Simulation summary

We ran r2SCAN+rVV10 on rescaled rev-vdW-DF2 geometries on Hf-substituted tetragonal WSi2(112) (Si-terminated, one Si → Hf, site depth 2.5 Å) (remark: the same calculation in rev-vdW-DF2 missed its lab check on pure metals) and found that its Hf-for-Si substitution energy vs. solid hafnium and silicon is 1.00 eV and its seg. energy (ref. like site at depth 4.4 Å, negative favors this site) is -0.28 eV.
When Zn in place of one Si atom in the top plane of the Si-terminated NiSi2(111) surface is calculated with r2SCAN+rVV10 on rescaled rev-vdW-DF2 geometries (remark: the same calculation in rev-vdW-DF2 missed its lab check on pure metals), the Zn-for-Si substitution energy vs. solid zinc and silicon is 0.01 eV and the seg. energy (ref. like site at depth 4.6 Å, negative favors this site) is 0.42 eV.